Calculated properties

[HSE06] monoclinic HfO2, Cu_Hf defect, total magnetic moment 1 μB for q = -2 and 0 μB for q = -3 (remark: the host also self-traps holes; such energies were too low in their lab check): vertical PL energy, valence band hole captured by the defect at q = -3 = 3.26 eV, vertical valence-band-to-defect transition energy, initial charge -2 = 5.47 eV
[r2SCAN+rVV10] low-quartz SiO2 (0001) surface covered with geminal silanols at 9.7 OH groups per nm², etch step (*O)2SiF2 + HBr(g) → (*O)SiBrF2 + *OH (HBr breaking the Si-O back bond), computational cell spanning 1.44 nm² in the surface plane: Si-Br distance at the transition state (a bond that the reaction forms) = 2.40 Å, O-H distance at the transition state (a bond that the reaction forms) = 0.98 Å, scissile Br–H bond length in the transition structure = 2.25 Å, scissile Si–O bond length in the transition structure = 1.93 Å
[r2SCAN on r2SCAN+rVV10 geometries] Pca2_1 Hf0.5Zr0.5O2 (011) slab in vacuum (10 cation layers), polar c axis, layer-by-layer Hf/Zr ordering, no adsorbates (remark: not checked against measurements; it may have no barrier to the lower form; only metastable): difference in vacuum energy level, positively poled face minus negatively poled face = -2.46 eV
[RPBE//r2SCAN+rVV10] originally adsorbate-free (101) facet of anatase TiO2 after an uptake of 3.4 HBr per nm², removal of one surface atom as H2O(g), simulation cell with a 1.16 nm² cross-section parallel to the surface (remark: not checked against measurements; an upper bound): energy of removal at the most favourable site found, using surface ligands where any are needed = 0.68 eV
[HISS] substitutional F at the O site in amorphous InGaZnO4 quenched at 270 K/ps, host O site with Ga/Zn/Zn/In neighbours originally at 1.90/1.98/2.05/2.19 Å, E_F at CB minimum, w.r.t. ½F2 and ½O2 (remark: a learned potential made the glass; not checked against measurements; one site in one model): formation energy at charge +1 = -0.38 eV
[r2SCAN] amorphous In-Zn-O with In:Zn = 1:5, O atom (bonded to 4 Zn; 3.51 Å from the defect) at an O vacancy (charge 0; the missing O was bonded to 4 Zn; nearest metals Zn at 1.7 Å, Zn at 1.9 Å, Zn at 2.1 Å, Zn at 2.8 Å and Zn at 2.9 Å) (remark: not checked against measurements; a learned potential made the glass; it may ionize in a larger cell; with the core hole its sign may differ): initial-state O 1s core-level shift (CLS) from the mean O binding energy in the defect-free film = -0.13 eV, initial-state ΔBE(O 1s) vs. the same atom without the defect = -0.20 eV
[ωB97M-V//ωB97X-D3(BJ)] gaseous HfCpF2, name: (cyclopentadienyl)difluorohafnium: Hf 5d character of the excess-electron orbital in the relaxed anion = 48 %, Hf 6s character of the excess-electron orbital in the relaxed anion = 39 %, C 2p character of the excess-electron orbital in the relaxed anion = 7 %, weight of the relaxed anion's excess-electron orbital outside the span of the occupied free-atom shells = 6 %, rms radius of the added electron's orbital at the anion equilibrium geometry = 2.2 Å
[optB88-vdW//rev-vdW-DF2] an adlayer of NH2 on Co/Si-terminated CoSi(100), 1.17 nm² cell (remark: not checked against measurements; the surface itself rearranges; at best metastable in rev-vdW-DF2; a forced packing, past saturation): E_f per adsorbate at 16.2 nm⁻² (average, referenced to NH3(g) and H2(g)) = 0.37 eV